Computed values

r2SCAN predicts that the (011) surface of TaVO5 [Pnma] (ending in O over half a plane of O and V) has an occupied surface-state energy referenced to the valence band top of 0.85 eV and a mean in-plane tensile surface stress of 0.9 N/m.
r2SCAN predicts that the V_Ca× defect in SrCa6Ir [#15] (site 8f at 0.15 0.07 0.54, Ca-rich) (remark: ends as Sr on Ca's site beside a vacancy of Sr) has an energy of formation of 0.93 eV.
r2SCAN with HSE06 band edges gives the B_O defect in o-hafnium oxide [#29] (site 4a at 0.13 0.43 0.36) (remark: further charges may be stable) a zero-phonon line energy E_ZPL for capture of a hole by the defect with charge +2 of 3.61 eV, a Franck–Condon relaxation energy on hole trapping by the +2 charge state of 1.25 eV, an Eem (radiative h⁺ capture, initial charge +2) of 2.36 eV and an emission bandwidth at 300 K for hole capture by a center of charge +2 of 0.76 eV.
r2SCAN+rVV10 with HSE06 band edges gives Li on Cd's site in Cd2ZnSe2S [Cmc21] (remark: further charges may be stable) a N_unpaired (q = 0) of 1 and a N_unpaired (q = -1) of 0.00.